Computed values

Q: What does r2SCAN+rVV10//rev-vdW-DF2 give for AlCl2F* dissociation to AlClF* + Cl* on the (110) face of Al-terminated D0₂₃ (ZrAl3-type) ZrAl3 (remark: this method puts whole depositions too far uphill)?
A: The ΔE of reaction with adsorbates at infinite separation is 0.11 eV.

Q: What does rev-vdW-DF2 give for an ordered monolayer of the carboxylic acid C9H18O2 (R-COOH → RCOO* + H*, R = octyl, H* on a surface anion) on pristine RuO2(110) (packing density 5.1 molecules/nm², 2 per supercell) (remark: not checked against measurements; r2SCAN+rVV10's magnetism here may be an artefact)?
A: The work function of the bare surface is 5.70 eV.

Task: estimate the TASK result for O_i in the interfacial region of HfSiO4 on Si(001) (d = 0.5 Å into Si, interface 2, lower Si (001)/HfSiO4, q = +2: bonded to 3 Si, q = -2: bonded to 2 Si) (remark: one site in one model; shallow levels aren't counted).
Answer: stable charge state throughout the Si band gap 0.00 e

Task: estimate the optB86b-vdW on r2SCAN geometries result for a Fe-on-Ta substitution in B2Ta [#191].
Answer: μ(Fe) 0 μ_B

Q: What does HSE06-D3(BJ)//r2SCAN+rVV10 give for the reaction GaBr* + F* + SiBr4(g) → GaBr2* + SiFBr3(g) at a top Ga atom (originally bonded to 6 F) on GaF3(01-12) surface at a six-coordinate site (lateral cell area of 2.01 nm²) (remark: not checked against measurements; a state may be metastable)?
A: The reaction energy of the ligand's uptake is -0.50 eV.

Q: What does r2SCAN+rVV10 give for In adatom on free-standing single-layer 1H-MoS2 under 4% biaxial tensile strain, with one S vacancy in the top face and one in the bottom face as close as possible (remark: this method missed its lab check)?
A: The adsorption energy at the most stable site, relative to the isolated atom (positive = bound) is 2.83 eV, the energy change on moving one In atom from the bulk to its most stable site is -0.19 eV and the energy of the most strongly bound site measured from the adatom state on the pristine sheet is -0.81 eV.

Q: What does RPBE//rev-vdW-DF2 give for Rh(acac)(cod) adsorbed on Rh(211) precovered with 11.2 B per nm² (1.78 nm² cell, acac: acetylacetonate, cod: 1,5-cyclooctadiene) (remark: the same calculation in rev-vdW-DF2 missed its lab check on clean surfaces; the surface itself rearranges)?
A: The adsorption energy (negative values indicate binding) is 0.12 eV.

Q: What does rev-vdW-DF2 give for the dissociation of adsorbed CH2CH into adsorbed CH2C and H on Ir(100) (remark: not checked against measurements)?
A: The ΔE of reaction with adsorbates at infinite separation is -0.22 eV.